Q: What does AM05 give for a substitutional Pt impurity at the Ni site (Pt$_{\mathrm{Ni}}$) in Hf$_3$Fe$_2$Ni (space group P4/mmm) (substitution level 1/4) (remark: doubtful: the average over energy may be far from the value at the Fermi level itself, and can even change the other way)?
A: The D(E) averaged from about 0.4 eV below to about 0.4 eV above E$_F$ is 0.824 states/eV per atom.

Task: estimate the HSE06 result for a substitutional I impurity at the Te site (I$_{\mathrm{Te}}$) (next to 3 La, 1 Sc and 2 Y) in La$_3$Y$_2$ScTe$_6$ (space group P$\bar{1}$) (substitution level 1/18).
Answer: D(E) averaged from about 0.4 eV below to about 0.4 eV above E$_F$ 0.529 states/eV per atom

Task: estimate the PBEsol result for a substitutional In impurity at the Si site (In$_{\mathrm{Si}}$) (next to 4 Ni) in VNiSi (space group P3m1) (substitution level 1/12).
Answer: D(E) averaged from about 0.4 eV below to about 0.4 eV above E$_F$ 0.716 states/eV per atom and near-E$_F$ spin polarization -2.43 %

Task: estimate the vdW-DF-cx result for a substitutional Nb impurity at the Sc site (Nb$_{\mathrm{Sc}}$) in Sc$_2$C (space group P$\bar{3}$m1) (substitution level 1/18).
Answer: D(E) averaged from about 0.4 eV below to about 0.4 eV above E$_F$ 0.864 states/eV per atom

Q: What does LDA give for a substitutional vanadium impurity at the Mo site in W$_2$TiMoS$_8$ (space group P3m1) (substitution level 1/4)?
A: The D(E) averaged from about 0.4 eV below to about 0.4 eV above E$_F$ is 0.206 states/eV per atom.

Q: What does MGGAC give for a substitutional K impurity at the Sr site (K$_{\mathrm{Sr}}$) in SrMg$_5$ (space group P4/mmm) (substitution level 1/9) (remark: doubtful)?
A: The D(E) averaged from about 0.4 eV below to about 0.4 eV above E$_F$ is 0.399 states/eV per atom.

Task: estimate the r2SCAN-L result for a substitutional Si impurity at the Sn site (Si$_{\mathrm{Sn}}$) in AuCu$_4$Sn (space group F$\bar{4}$3m) (substitution level 1/4).
Answer: D(E) averaged from about 0.4 eV below to about 0.4 eV above E$_F$ 0.341 states/eV per atom

Q: What does HSE06 give for Fe$_2$CoNi (space group Pmmm)?
A: The D(E) averaged from about 0.4 eV below to about 0.4 eV above E$_F$ is 0.400 states/eV per atom, the near-E$_F$ spin polarization is -50.45 % and the largest on-site spin moment is 3.179 μB.